Calculated properties

Task: estimate the DFT (r2SCAN) result for NaGdOSe (space group No. 119).
Answer: electron band mass 0.79 m_0

Q: What does DFT (r2SCAN) give for Cs2C2 (space group No. 189)?
A: The electron band mass is 0.74 m_0.

Task: estimate the r2SCAN+U result for TlSrMoF6 (space group No. 163).
Answer: electron band mass 0.81 m_0

Task: estimate the r2SCAN+rVV10 result for C13H13ClN2O3 (space group No. 4).
Answer: electron band mass 4.20 m_0

Task: estimate the DFT (r2SCAN) result for LaPdF6 (space group No. 225).
Answer: electron band mass 1.20 m_0

Task: estimate the r2SCAN+rVV10 result for Na3Sr3Sb2As (space group No. 189).
Answer: electron band mass 0.32 m_0

Q: What does r2SCAN+rVV10 give for PdBr4Cl (space group No. 2)?
A: The electron band mass is 7.40 m_0.

Task: estimate the DFT (r2SCAN) result for BeO (space group No. 176).
Answer: electron band mass 0.66 m_0

Task: estimate the DFT (r2SCAN) result for Sr2RhSnO6 (space group P21/c).
Answer: electron band mass 5.10 m_0

Task: estimate the r2SCAN+rVV10 result for monoclinic Cs2CdI4 (space group No. 11).
Answer: electron band mass 0.47 m_0

Task: estimate the DFT (r2SCAN) result for K3RhO4 (space group No. 2).
Answer: electron band mass 6.10 m_0

Task: estimate the DFT (r2SCAN) result for Ba2InRuO6 (space group No. 225).
Answer: electron band mass 2.80 m_0